Calculated properties

[DFT (PBEsol)] Mg2Sn2PAs3 (C2, No. 5): ΔHf = -0.28 eV per atom
[DFT (PBEsol)] HfTiNiW3 (R3m, No. 160): ΔHf = -0.04 eV per atom
[DFT-LDA] BaSrCaB2O6 (Cm) (remark: doubtful: it includes the strain energy of another functional's geometry): ΔHf = -3.23 eV per atom
[DFT-LDA] Sr2OsH6 (Fm-3m): ΔHf = -0.74 eV per atom